Computed values

Formula, Space group, System, Theory, Result
CaMg, #221, spin-orbit: if heavy, DFT (r2SCAN), "phonon-limited resistivity at 300 K along the most conductive direction (r2SCAN, with any spin-orbit correction) 8.22 uOhm cm; resistivity anisotropy ρ_max/ρ_min (r2SCAN, with any spin-orbit correction) 1.00; electrical resistivity due to phonon scattering at 77 K in the Ziman approximation, using r2SCAN with any correction for spin-orbit interaction 1.35 uOhm cm; phonon-limited TCR at 300 K (r2SCAN, including any SOC correction) 0.358 % per K; electron transport relaxation time τtr at 300 K (Drude model, r2SCAN, incl. any SOC correction) 16.4 fs; Drude plasma energy at the r2SCAN level, with any correction for the spin-orbit interaction 6.02 eV"
ScZrPd₆, #123, spin-orbit: if heavy, DFT (r2SCAN), "phonon-limited resistivity at 300 K along the most conductive direction (r2SCAN, with any spin-orbit correction) 6.29 uOhm cm; resistivity anisotropy ρ_max/ρ_min (r2SCAN, with any spin-orbit correction) 1.25; electrical resistivity due to phonon scattering at 77 K in the Ziman approximation, using r2SCAN with any correction for spin-orbit interaction 0.95 uOhm cm; phonon-limited TCR at 300 K (r2SCAN, including any SOC correction) 0.366 % per K; τ_Drude(300 K) 47.2 fs; plasma energy ħω_p (r2SCAN) 3.92 eV"
Sc₃ZnB₄, #47, spin-orbit: if heavy, DFT (r2SCAN), "phonon-limited resistivity at 300 K along the most conductive direction (r2SCAN, with any spin-orbit correction) 16.25 uOhm cm; resistivity anisotropy ρ_max/ρ_min (r2SCAN, with any spin-orbit correction) 3.78; electrical resistivity due to phonon scattering at 77 K in the Ziman approximation, using r2SCAN with any correction for spin-orbit interaction 2.05 uOhm cm; phonon-limited (1/ρ)(dρ/dT) at T = 300 K 0.452 % per K; electron transport relaxation time τtr at 300 K (Drude model, r2SCAN, incl. any SOC correction) 13.6 fs; Drude plasma energy at the r2SCAN level, with any correction for the spin-orbit interaction 4.05 eV"
LiMgAg₆, #225, spin-orbit: if heavy, DFT (r2SCAN), "phonon-limited resistivity at 300 K along the most conductive direction (r2SCAN, with any spin-orbit correction) 3.41 uOhm cm; resistivity anisotropy ρ_max/ρ_min (r2SCAN, with any spin-orbit correction) 1.00; electrical resistivity due to phonon scattering at 77 K in the Ziman approximation, using r2SCAN with any correction for spin-orbit interaction 0.62 uOhm cm; phonon-limited TCR at 300 K (r2SCAN, including any SOC correction) 0.356 % per K; electron transport relaxation time τtr at 300 K (Drude model, r2SCAN, incl. any SOC correction) 21.5 fs; Drude plasma energy at the r2SCAN level, with any correction for the spin-orbit interaction 8.18 eV"
Mg₂NiCu₃, #166, spin-orbit: if heavy, DFT (r2SCAN), "phonon-limited resistivity at 300 K along the most conductive direction (r2SCAN, with any spin-orbit correction) 6.24 uOhm cm; resistivity anisotropy ρ_max/ρ_min (r2SCAN, with any spin-orbit correction) 1.49; electrical resistivity due to phonon scattering at 77 K in the Ziman approximation, using r2SCAN with any correction for spin-orbit interaction 1.07 uOhm cm; phonon-limited TCR at 300 K (r2SCAN, including any SOC correction) 0.366 % per K; electron transport relaxation time τtr at 300 K (Drude model, r2SCAN, incl. any SOC correction) 24.9 fs; Drude plasma energy at the r2SCAN level, with any correction for the spin-orbit interaction 5.30 eV"
Sc₅Si₆, #65, -, DFT (r2SCAN), "phonon-limited resistivity at 300 K along the most conductive direction (r2SCAN, with any spin-orbit correction) 12.69 uOhm cm"
Zr2BeP2, P63/mmc, spin-orbit: if heavy, DFT (r2SCAN), "phonon-limited resistivity at 300 K along the most conductive direction (r2SCAN, with any spin-orbit correction) 24.71 uOhm cm; resistivity anisotropy ρ_max/ρ_min (r2SCAN, with any spin-orbit correction) 1.88; phonon-limited electrical resistivity at 77 K from the Ziman formula 3.47 uOhm cm; phonon-limited TCR at 300 K (r2SCAN, including any SOC correction) 0.396 % per K; electron transport relaxation time τtr at 300 K (Drude model, r2SCAN, incl. any SOC correction) 14.2 fs; Drude plasma energy at the r2SCAN level, with any correction for the spin-orbit interaction 3.44 eV"
Zr₂BeB₃, #187, spin-orbit: if heavy, DFT (r2SCAN), "phonon-limited resistivity at 300 K along the most conductive direction (r2SCAN, with any spin-orbit correction) 9.14 uOhm cm; resistivity anisotropy ρ_max/ρ_min (r2SCAN, with any spin-orbit correction) 1.11; electrical resistivity due to phonon scattering at 77 K in the Ziman approximation, using r2SCAN with any correction for spin-orbit interaction 0.52 uOhm cm; phonon-limited (1/ρ)(dρ/dT) at T = 300 K 0.498 % per K; electron transport relaxation time τtr at 300 K (Drude model, r2SCAN, incl. any SOC correction) 15.8 fs; Drude plasma energy at the r2SCAN level, with any correction for the spin-orbit interaction 5.73 eV"